DFT results

Ca2O6SiTi in P4/mmm, No. 123, -2.25% uniaxial strain parallel to [001]
functional: DFT (PBE)
average strain perpendicular to the loading direction: 0.570 %

Ag3Cd in P63/mmc, No. 194, +0.75% uniaxial strain parallel to [0001]
functional: DFT (PBEsol)
average strain perpendicular to the loading direction: -0.191 %

EuIn2Si2 in P4mm, No. 99, -1.2% uniaxial strain parallel to [001]
functional: DFT (PBEsol)
average strain perpendicular to the loading direction: 0.304 %

Cu2SSe in P3m1, +1.5% uniaxial strain along [0001]
functional: DFT (PBE)
average strain perpendicular to the loading direction: -0.253 %

VFeC in P3m1, -0.8% uniaxial strain along [0001]
functional: DFT (PBEsol)
average strain perpendicular to the loading direction: 0.210 %

HfS3Se3Zr2 in P3m1, No. 156, -3% uniaxial strain parallel to [11-20]
functional: r2SCAN+D3(BJ)
average strain perpendicular to the loading direction: 0.544 %

O2Ti in P3121, No. 152, +1% uniaxial strain parallel to [0001]
functional: DFT (PBE)
average strain perpendicular to the loading direction: -0.428 %

MgO6Ta2 in P42/mnm, No. 136, +2.4% uniaxial strain parallel to [001]
functional: DFT (PBEsol)
average strain perpendicular to the loading direction: -0.699 %

TaNbN2 in P3m1, +2% uniaxial strain along [11-20]
functional: DFT (PBEsol)
average strain perpendicular to the loading direction: -0.479 %

CrMo2N4W in P3m1, No. 156, -3% uniaxial strain parallel to [0001]
functional: DFT (PBEsol)
average strain perpendicular to the loading direction: 0.837 %

AsCd2Cl in P3m1, No. 156, +2% uniaxial strain parallel to [0001]
functional: DFT (PBEsol)
average strain perpendicular to the loading direction: -0.317 %

AlCl4Cu in P-42c, No. 112, +1% uniaxial strain parallel to [001]
functional: DFT (PBEsol)
average strain perpendicular to the loading direction: -0.514 %

Zr2Ti3N5 in R-3m, +1% uniaxial strain along [1-100]
functional: DFT (PBE)
average strain perpendicular to the loading direction: -0.252 %

Fe3Li3NbO8 in R-3m, No. 166, -1.5% uniaxial strain parallel to [0001]
functional: DFT (PBE)
average strain perpendicular to the loading direction: 0.197 %

6H-SeZn in P63mc, No. 186, +3% uniaxial strain parallel to [1-100]
functional: DFT (PBEsol)
average strain perpendicular to the loading direction: -0.870 %

HfWCSi in R3m, +2% uniaxial strain along [1-100]
functional: DFT (PBEsol)
average strain perpendicular to the loading direction: -0.652 %

ZnTlGaO4 in R3m, -1% uniaxial strain along [11-20]
functional: DFT (PBE)
average strain perpendicular to the loading direction: 0.352 %

CuSbSr in P63/mmc, No. 194, +2% uniaxial strain parallel to [0001]
functional: r2SCAN meta-GGA
average strain perpendicular to the loading direction: -0.308 %

N2ScY in P3m1, No. 156, +1% uniaxial strain parallel to [0001]
functional: DFT (PBE)
average strain perpendicular to the loading direction: -0.180 %

AgCl6Cs2Ga in P-3m1, No. 164, +2.4% uniaxial strain parallel to [0001]
functional: DFT (PBE)
average strain perpendicular to the loading direction: -0.072 %

CdS5Zn4 in R3m, No. 160, +1% uniaxial strain parallel to [0001]
functional: DFT (PBEsol)
average strain perpendicular to the loading direction: -0.270 %

CaO7Sr2Ti2 in I4mm, No. 107, +1.5% uniaxial strain parallel to [001]
functional: DFT (PBE)
average strain perpendicular to the loading direction: -0.374 %

HfO4W in P4/mmm, No. 123, -0.75% uniaxial strain parallel to [001]
functional: DFT (PBEsol)
average strain perpendicular to the loading direction: 0.138 %

BaOPbS in R3m, No. 160, -2% uniaxial strain parallel to [0001]
functional: DFT (PBE)
average strain perpendicular to the loading direction: 0.561 %

CdSb2Sn in R3m, No. 160, +0.75% uniaxial strain parallel to [1-100]
functional: DFT (PBEsol)
average strain perpendicular to the loading direction: -0.292 %

CHf4N3 in R-3m, No. 166, +2% uniaxial strain parallel to [0001]
functional: DFT (PBEsol)
average strain perpendicular to the loading direction: -0.521 %

Ge3Si in P-3m1, +1.6% uniaxial strain along [0001]
functional: DFT (PBE)
average strain perpendicular to the loading direction: -0.201 %

MgLa2Ge2 in P4/mbm, -3% uniaxial strain along [110]
functional: DFT (PBEsol)
average strain perpendicular to the loading direction: 0.617 %

CuGd2O4 in I4/mmm, No. 139, -1.5% uniaxial strain parallel to [110]
functional: DFT (PBEsol)
average strain perpendicular to the loading direction: 0.349 %

Li2N2Sn in P-3m1, No. 164, +0.5% uniaxial strain parallel to [0001]
functional: DFT (PBEsol)
average strain perpendicular to the loading direction: -0.068 %

Al2AsP in P3m1, No. 156, -3% uniaxial strain parallel to [0001]
functional: DFT (PBEsol)
average strain perpendicular to the loading direction: 0.674 %

Co2OTe in P3m1, No. 156, +3.6% uniaxial strain parallel to [11-20]
functional: DFT (PBEsol)
average strain perpendicular to the loading direction: -1.546 %